DyCsSb<sub>2</sub>Te<sub>5</sub> [No. 62], temperature: 300 / r2SCAN meta-GGA / r2SCAN-BTE phonon thermal conductivity at 300 K, maximised over all directions 0.75 W/mK / isotopically pure average lattice thermal conductivity at 300 K (r2SCAN, BTE) 0.42 W/mK / r2SCAN BTE 4ph share of heat-carrying phonon scattering at T = 300 K 15.0 % / MFP below which phonons contribute 50% of κ<sub>lat</sub> at 300 K (r²SCAN, BTE) 5.1 nm / lattice thermal conductivity along the a axis at 300 K from the Boltzmann transport equation with r2SCAN 0.26 W/mK / κ<sub>ph</sub>(300 K) parallel to b from the Peierls–Boltzmann equation at the r²SCAN level 0.75 W/mK